Simulation summary

[IrCl(H₂O)₅]²⁺ dissolved in water, octahedral, singlet by ωB97M-V/SMD//B3LYP-D4 with no outer waters (remark: a structure keeps a stray imaginary mode) → Wiberg bond order from Ir to Cl 0.58, lowest Wiberg bond order from Ir to water 0.30, highest Wiberg bond order from Ir to water 0.39
[IrCl₂(H₂O)₄]²⁺ dissolved in water, octahedral, doublet by ωB97M-V/SMD//B3LYP-D4 with no outer waters → Wiberg bond order from Ir to Cl 0.81, lowest Wiberg bond order from Ir to water 0.34, highest Wiberg bond order from Ir to water 0.41